Computed values

compound; space group; theory; formation energy from the elements [eV per atom]
GaCuO₃; R3̄, No. 148; r2SCAN+U; -1.3
Zn6VO4(PO4)3; P1; DFT-r2SCAN; -2.1